First-principles data

## amorphous HfO2 between TiN(001) electrodes with 5.2 more O per nm², Hf atom (bonded to 6 O at 1.96 to 2.20 Å and 1 N at 2.57 Å; 2.1 Å from the defect's centre; 2.5 Å into the amorphous HfO2 from the electrode's outer plane) at an O vacancy (2.1 Å into the amorphous HfO2 from the electrode's outer plane) in a stack
PBEsol ΔSCF on r²SCAN geometries results
remark: atoms' shifts narrowly missed their lab check; one small model of the interface; the stack has a lower, rebuilt form; includes a wider rearrangement of the stack; atoms move off their sites; the oxide's binding energies are probably too high
Hf 4f XPS binding energy difference (solid vs. Fermi level minus gas-phase HfF₄ vs. vacuum level): -8.93 eV